InGaZnO4 (amorphous, low density, 5.53 g/cm³), Zn atom (bonded to 4 O at 1.91 to 2.03 Å), defect-free, melt-quenched sample 3
functional: r2SCAN
remark: such values missed their lab check; a learned potential made the glass
nuclear quadrupole coupling constant C_Q of ⁶⁷Zn: -22.9 MHz
electric field gradient asymmetry parameter: 0.51